DFT results

anisotropic Eliashberg theory in r²SCAN predicts that dimolybdenum boride (Mo2B) [I4/m, #87] (spin-orbit: if heavy) has an anisotropic Migdal–Eliashberg critical temperature T_c (r²SCAN, SOC-corrected where applicable) of 9.1 K.
anisotropic Eliashberg theory in r²SCAN gives N3Ti3Zr [C2/m, #12] an anisotropic Migdal–Eliashberg critical temperature T_c (r²SCAN, SOC-corrected where applicable) of 1.8 K.
anisotropic Eliashberg theory in r²SCAN predicts that N4NbTi3 [R-3m, #166] has an anisotropic Migdal–Eliashberg critical temperature T_c (r²SCAN, SOC-corrected where applicable) of 3.8 K.
anisotropic Eliashberg theory in r²SCAN gives B2 PdBe [Pm-3m] (spin-orbit: if heavy) an anisotropic Migdal–Eliashberg critical temperature T_c (r²SCAN, SOC-corrected where applicable) of 1.0 K.
anisotropic Eliashberg theory in r²SCAN predicts that SV3 [I-42m, #121] has an anisotropic Migdal–Eliashberg critical temperature T_c (r²SCAN, SOC-corrected where applicable) of 4.8 K.
anisotropic Eliashberg theory in r²SCAN predicts that Pd4Cu2AgH3 [I4mm] (spin-orbit: if heavy) has an anisotropic Migdal–Eliashberg critical temperature T_c (r²SCAN, SOC-corrected where applicable) of 5.2 K.
anisotropic Eliashberg theory in r²SCAN predicts that C3Ti2V [Immm, #71] has an anisotropic Migdal–Eliashberg critical temperature T_c (r²SCAN, SOC-corrected where applicable) of 4.9 K.
anisotropic Eliashberg theory in r²SCAN predicts that LiO3Sc2 [I4/mmm, #139] (spin-orbit: if heavy) has an anisotropic Migdal–Eliashberg critical temperature T_c (r²SCAN, SOC-corrected where applicable) of 1.9 K.
anisotropic Eliashberg theory in r²SCAN gives V3BN [Cmcm] (spin-orbit: if heavy) an anisotropic Migdal–Eliashberg critical temperature T_c (r²SCAN, SOC-corrected where applicable) of 0.8 K.
anisotropic Eliashberg theory in r²SCAN gives B4MgNb [P6/mmm, #191] (spin-orbit: if heavy) an anisotropic Migdal–Eliashberg critical temperature T_c (r²SCAN, SOC-corrected where applicable) of 20.1 K.
anisotropic Eliashberg theory in r²SCAN gives BSZr2 [R-3m, #166] (spin-orbit: if heavy) an anisotropic Migdal–Eliashberg critical temperature T_c (r²SCAN, SOC-corrected where applicable) of 0.3 K.
anisotropic Eliashberg theory in r²SCAN predicts that AgCs3 [P6_3/mcm, #193] (spin-orbit: if heavy) has an anisotropic Migdal–Eliashberg critical temperature T_c (r²SCAN, SOC-corrected where applicable) of 0.0 K.
anisotropic Eliashberg theory in r²SCAN gives COY3 [C2/m, #12] (spin-orbit: if heavy) an anisotropic Migdal–Eliashberg critical temperature T_c (r²SCAN, SOC-corrected where applicable) of 0.0 K.
anisotropic Eliashberg theory in r²SCAN predicts that ScZr2 [R-3m] (spin-orbit: if heavy) has an anisotropic Migdal–Eliashberg critical temperature T_c (r²SCAN, SOC-corrected where applicable) of 8.9 K.
anisotropic Eliashberg theory in r²SCAN predicts that In2O2Y5 [Imma, #74] has an anisotropic Migdal–Eliashberg critical temperature T_c (r²SCAN, SOC-corrected where applicable) of 0.0 K.
anisotropic Eliashberg theory in r²SCAN predicts that ordered YSe0.75S0.25 [R-3m, #166] has an anisotropic Migdal–Eliashberg critical temperature T_c (r²SCAN, SOC-corrected where applicable) of 1.7 K.